compound & symmetry & case & functional & result \\
\hline
Zn2SbTe & P-6m2 & - & PBEsol & c-axis resistivity–mean free path product 33.01 10⁻¹⁶ Ω m² \\
zinc blende SnGe & - & biaxially strained by +4.5% in the (001) plane, cell otherwise fixed & PBEsol & c-axis resistivity–mean free path product 134.8 10⁻¹⁶ Ω m²; strain energy 37.61 meV per atom; average in-plane stress (σ_xx + σ_yy)/2 (tensile > 0) 4.217 GPa \\
Hf3N2 & R3m & - & r²SCAN & c-axis resistivity–mean free path product 12.47 10⁻¹⁶ Ω m² \\
Pd3Ge2 & P-3m1 & - & r²SCAN & c-axis resistivity–mean free path product 9.097 10⁻¹⁶ Ω m² \\
V2SiSb3 & P-4m2 & - & r²SCAN & c-axis resistivity–mean free path product 47.57 10⁻¹⁶ Ω m² \\
LiIr & P-6m2 & - & r²SCAN & c-axis resistivity–mean free path product 958.1 10⁻¹⁶ Ω m² \\
YRu2AlSi & I4mm & - & r²SCAN & c-axis resistivity–mean free path product 103.5 10⁻¹⁶ Ω m² \\
YAgZn & P-6m2 & - & r²SCAN & c-axis resistivity–mean free path product 9.390 10⁻¹⁶ Ω m² \\
BaPdGeSi2 & I4mm & - & r²SCAN & c-axis resistivity–mean free path product 26.54 10⁻¹⁶ Ω m² \\
BaScZn & P4/mmm & - & r²SCAN & c-axis resistivity–mean free path product 16.11 10⁻¹⁶ Ω m² \\
LaZnSi & P4/nmm & using the LaZnAl cell parameters & PBEsol & c-axis resistivity–mean free path product 26.94 10⁻¹⁶ Ω m² \\
Ti4RuCu & P4/mmm & - & r²SCAN & c-axis resistivity–mean free path product 31.14 10⁻¹⁶ Ω m² \\